Computed values

Calculations on Sr2NiRh (space group #160) with DFT-r2SCAN yield a shear modulus of 11 GPa and a Young's modulus of 28 GPa. With r²SCAN+U, we obtain for TlV4O10 (space group C2/m) a shear modulus of 31 GPa and a Young's modulus of 81 GPa. With r²SCAN+rVV10, we obtain for MgCr2O4 (space group Fd-3m) a shear modulus of 73 GPa and a Young's modulus of 194 GPa. Calculations on Ag5Au4Zn2 (space group P2/m) with DFT-r2SCAN yield a shear modulus of 28 GPa and a Young's modulus of 76 GPa. Calculations on TaMo2 (space group #139) with r²SCAN+rVV10 yield a shear modulus of 119 GPa and a Young's modulus of 309 GPa. Calculations on Co3Ga2Ge2 (space group #166) with r²SCAN+rVV10 yield a shear modulus of 81 GPa and a Young's modulus of 210 GPa. With DFT-r2SCAN, we obtain for Sc4As3S (space group #166) a shear modulus of 65 GPa and a Young's modulus of 158 GPa. Calculations on Ta8Rh (space group #139) with DFT-r2SCAN yield a shear modulus of 68 GPa and a Young's modulus of 184 GPa.